First-principles data

r²SCAN gives Y2MgPd2 (Immm) a colour CIELAB (L*) of 79, a colour CIELAB (a*) of -1, a colour CIELAB (b*) of 18 and a colour CIELAB (C*) of 18. r²SCAN gives SrAuSi3 (I4mm) a colour CIELAB (L*) of 78, a colour CIELAB (a*) of -2, a colour CIELAB (b*) of 0.00 and a colour CIELAB (C*) of 2. r²SCAN+rVV10 gives La2PtTe (R3m) a colour CIELAB (L*) of 58, a colour CIELAB (a*) of -6, a colour CIELAB (b*) of -12 and a colour CIELAB (C*) of 14. r²SCAN predicts that MgZn3Al (P21/m) has a colour CIELAB (L*) of 91, a colour CIELAB (a*) of -1, a colour CIELAB (b*) of -2 and a colour CIELAB (C*) of 2. r²SCAN predicts that SrRh2H7 (Cmmm) has a colour CIELAB (L*) of 79, a colour CIELAB (a*) of -1, a colour CIELAB (b*) of 13 and a colour CIELAB (C*) of 13. r²SCAN gives TiCo6P4 (P-6m2) a colour CIELAB (L*) of 78, a colour CIELAB (a*) of -2, a colour CIELAB (b*) of 3 and a colour CIELAB (C*) of 3. r²SCAN predicts that Mg8Rh2Ga (C2/m) has a colour CIELAB (L*) of 85, a colour CIELAB (a*) of -1, a colour CIELAB (b*) of 2 and a colour CIELAB (C*) of 2. r²SCAN gives Sr4Cu2Al3 (C2/m) a colour CIELAB (L*) of 79, a colour CIELAB (a*) of 2, a colour CIELAB (b*) of 9 and a colour CIELAB (C*) of 9. r²SCAN gives ScSb (Pm-3m) a colour CIELAB (L*) of 75, a colour CIELAB (a*) of 1, a colour CIELAB (b*) of -3 and a colour CIELAB (C*) of 3. r²SCAN predicts that Pd3GaSb (P21/m) has a colour CIELAB (L*) of 80, a colour CIELAB (a*) of 1, a colour CIELAB (b*) of 5 and a colour CIELAB (C*) of 5. r²SCAN gives Ti3Ni4P4 (Immm) a colour CIELAB (L*) of 77, a colour CIELAB (a*) of -2, a colour CIELAB (b*) of 4 and a colour CIELAB (C*) of 5. r²SCAN gives MgZr4Cu (P4/mmm) a colour CIELAB (L*) of 80, a colour CIELAB (a*) of 3, a colour CIELAB (b*) of -2 and a colour CIELAB (C*) of 3.